Calculations on Mn1 Mo4 W3 [Im$\bar{3}$m, no. 229] with r²SCAN yield an E$_{form}$ of 0.04 eV atom⁻¹.
With r²SCAN, we obtain for Ba1 Mo1 Se6 Sr2 [P1, no. 1] an E$_{form}$ of -1.60 eV atom⁻¹.
Calculations on SrZn2Te2O7 [C2] with r²SCAN yield an E$_{form}$ of -1.66 eV atom⁻¹.
With r2SCAN+U+rVV10, we obtain for V2O5 [P21/m] (no spin) an E$_{form}$ of -2.24 eV atom⁻¹. Experiment gives V2O5 (Pmmn) a formation enthalpy of -1550.2 kJ/mol (298 K).
Calculations on Cu2 O5 V1 [Pnnm, no. 58] with HSE yield an E$_{form}$ of -1.31 eV atom⁻¹.
With r2SCAN+rVV10, we obtain for Hf2SnO6 [P42/mnm] an E$_{form}$ of -3.17 eV atom⁻¹.
With r²SCAN, we obtain for Cr1 Mo1 N5 Sc2 [P6$_{3}$/mmc, no. 194] an E$_{form}$ of -0.96 eV atom⁻¹.
With r²SCAN, we obtain for In3 O4 [C2/c, no. 15] an E$_{form}$ of -1.71 eV atom⁻¹.
With r²SCAN, we obtain for Fe4 Pd1 Rh3 [Im$\bar{3}$m, no. 229] an E$_{form}$ of -0.17 eV atom⁻¹.
With r²SCAN, we obtain for Al2 Co1 Ga1 [P6$_{3}$/mmc, no. 194] an E$_{form}$ of -0.29 eV atom⁻¹.
Calculations on Bi1 Ga1 O3 [Pmc2$_{1}$, no. 26] with r²SCAN yield an E$_{form}$ of -1.65 eV atom⁻¹.
Calculations on Ni1 Pt1 Sc1 [Pnma, no. 62] with r²SCAN yield an E$_{form}$ of -0.77 eV atom⁻¹.
Calculations on Ac1 Fe1 O3 [Imma, no. 74] with r²SCAN yield an E$_{form}$ of -2.79 eV atom⁻¹.
Calculations on Ba1 Gd1 O1 [P4/nmm, no. 129] with r²SCAN yield an E$_{form}$ of -2.02 eV atom⁻¹.
Calculations on Ge1 Sc1 Ta6 [F4$_{1}$32, no. 210] with r²SCAN yield an E$_{form}$ of 0.01 eV atom⁻¹.
With r2SCAN+rVV10, we obtain for Mn2VTe5 [P1] an E$_{form}$ of -0.48 eV atom⁻¹.
With r²SCAN, we obtain for N5 Nb1 Ni1 Ti2 [P2$_{1}$, no. 4] an E$_{form}$ of -1.05 eV atom⁻¹.
Calculations on C3 Ta5 [P2/m, no. 10] with r²SCAN yield an E$_{form}$ of -0.70 eV atom⁻¹.
Calculations on Er1 Mo3 [P4/n, no. 85] with r²SCAN yield an E$_{form}$ of 0.10 eV atom⁻¹.
Calculations on PdAgGa2 [P21] with r²SCAN yield an E$_{form}$ of -0.29 eV atom⁻¹.
With r²SCAN, we obtain for K2 Nb5 O9 [P4/mmm, no. 123] an E$_{form}$ of -2.56 eV atom⁻¹.
With r2SCAN+rVV10, we obtain for As1 Cu2 F1 [P2$_{1}$, no. 4] an E$_{form}$ of -0.72 eV atom⁻¹.
Calculations on Ge1 S3 [I2$_{1}$2$_{1}$2$_{1}$, no. 24] with r2SCAN+rVV10 yield an E$_{form}$ of -0.23 eV atom⁻¹.
With r2SCAN+U, we obtain for Cu2O(SeO4) [C2/c] an E$_{form}$ of -0.74 eV atom⁻¹.